Calculated properties

When K2Ir3O9 (I23) is calculated with DFT (r2SCAN), the states at Fermi level with spin-orbit coupling is 0.33 per eV per atom and the cohesive energy with spin-orbit coupling is 4.44 eV/atom.
We ran r²SCAN+rVV10 on Bi2Mg2Pu (P-3m1, no. 164) and found that its states at Fermi level with spin-orbit coupling is 0.49 per eV per atom.
We ran DFT (r2SCAN) on Ga4Au3MgSr2 (P-4m2, no. 115) and found that its states at Fermi level with spin-orbit coupling is 0.47 per eV per atom.
We ran DFT (r2SCAN) on Rh5Ta3 (Cmmm, no. 65) and found that its states at Fermi level with spin-orbit coupling is 0.67 per eV per atom and its cohesive energy with spin-orbit coupling is 6.67 eV/atom.
We ran DFT (r2SCAN) on TiPtAl (P-62c) and found that its states at Fermi level with spin-orbit coupling is 0.38 per eV per atom and its cohesive energy with spin-orbit coupling is 5.46 eV/atom.
When Nb4SnC2As (P-6m2) is calculated with DFT (r2SCAN), the states at Fermi level with spin-orbit coupling is 0.46 per eV per atom.
We ran DFT (r2SCAN) on Mg3Pt4Al (P4/mmm) and found that its states at Fermi level with spin-orbit coupling is 0.27 per eV per atom and its cohesive energy with spin-orbit coupling is 4.60 eV/atom.
We ran DFT (r2SCAN) on ordered W0.5Mo0.5Co3 (Pmm2, no. 25) and found that its states at Fermi level with spin-orbit coupling is 0.80 per eV per atom.
When Cu4Ba2GeSb3 (P-4m2, no. 115) is calculated with DFT (r2SCAN), the states at Fermi level with spin-orbit coupling is 0.33 per eV per atom.
We ran DFT (r2SCAN) on Ni2HfSc (Amm2, no. 38) and found that its states at Fermi level with spin-orbit coupling is 0.58 per eV per atom and its cohesive energy with spin-orbit coupling is 5.26 eV/atom.
When Pd8PtSb2 (C2/m) is calculated with DFT (r2SCAN), the states at Fermi level with spin-orbit coupling is 0.58 per eV per atom.
When PtIr2Cr (P4/mmm, no. 123) is calculated with DFT (r2SCAN), the states at Fermi level with spin-orbit coupling is 0.77 per eV per atom and the cohesive energy with spin-orbit coupling is 5.58 eV/atom.
When SnInAg4 (F-43m, no. 216) is calculated with DFT (r2SCAN), the states at Fermi level with spin-orbit coupling is 0.30 per eV per atom.
We ran DFT (r2SCAN) on Sn2PdMg6 (P-62m, no. 189) and found that its states at Fermi level with spin-orbit coupling is 0.34 per eV per atom.
When NiNbTa (Ima2, no. 46) is calculated with DFT (r2SCAN), the states at Fermi level with spin-orbit coupling is 1.04 per eV per atom and the cohesive energy with spin-orbit coupling is 6.36 eV/atom.
We ran DFT (r2SCAN) on Pt4RhNb (C2/m, no. 12) and found that its states at Fermi level with spin-orbit coupling is 0.82 per eV per atom and its cohesive energy with spin-orbit coupling is 5.84 eV/atom.
We ran DFT (r2SCAN) on Co4VHf (F-43m, no. 216) and found that its states at Fermi level with spin-orbit coupling is 0.86 per eV per atom and its cohesive energy with spin-orbit coupling is 5.00 eV/atom.
When K4PdPtAs2 (C2/m) is calculated with r²SCAN+rVV10, the states at Fermi level with spin-orbit coupling is 0.30 per eV per atom.
When Ir2NbHf (P4/mmm, no. 123) is calculated with DFT (r2SCAN), the states at Fermi level with spin-orbit coupling is 0.73 per eV per atom and the cohesive energy with spin-orbit coupling is 7.02 eV/atom.
When Ga2AuBa (R-3m, no. 166) is calculated with DFT (r2SCAN), the states at Fermi level with spin-orbit coupling is 0.68 per eV per atom.
When Al3MnHf3Ge2 (P-62m, no. 189) is calculated with DFT (r2SCAN), the states at Fermi level with spin-orbit coupling is 0.40 per eV per atom.
We ran DFT (r2SCAN) on PtLaSi3 (I4mm, no. 107) and found that its states at Fermi level with spin-orbit coupling is 0.26 per eV per atom and its cohesive energy with spin-orbit coupling is 5.47 eV/atom.
We ran DFT (r2SCAN) on AgPt9V2 (P4/mmm, no. 123) and found that its states at Fermi level with spin-orbit coupling is 0.90 per eV per atom.
We ran DFT (r2SCAN) on PtPdRhTa (I-4m2, no. 119) and found that its states at Fermi level with spin-orbit coupling is 0.55 per eV per atom.
When Ga4Ir5La2 (Fmmm, no. 69) is calculated with DFT (r2SCAN), the states at Fermi level with spin-orbit coupling is 0.45 per eV per atom.
When Ca4Pd3Sb8 (P-4m2) is calculated with r²SCAN+rVV10, the states at Fermi level with spin-orbit coupling is 0.51 per eV per atom.
We ran DFT (r2SCAN) on Sn3IrSr (I4mm, no. 107) and found that its states at Fermi level with spin-orbit coupling is 0.35 per eV per atom.
We ran DFT (r2SCAN) on SnGaIn14 (P4/mmm, no. 123) and found that its states at Fermi level with spin-orbit coupling is 0.46 per eV per atom.
When CuTaSi2 (P4/nmm, no. 129) is calculated with DFT (r2SCAN), the states at Fermi level with spin-orbit coupling is 0.16 per eV per atom and the cohesive energy with spin-orbit coupling is 5.53 eV/atom.
We ran DFT (r2SCAN) on Mg4RhPtSi2 (P-6m2) and found that its states at Fermi level with spin-orbit coupling is 0.16 per eV per atom and its cohesive energy with spin-orbit coupling is 3.96 eV/atom.
We ran DFT (r2SCAN) on Pd2AuAl2 (P4/mbm) and found that its states at Fermi level with spin-orbit coupling is 0.30 per eV per atom.
When Sn2Au2PtSb2 (C2/m, no. 12) is calculated with DFT (r2SCAN), the states at Fermi level with spin-orbit coupling is 0.44 per eV per atom.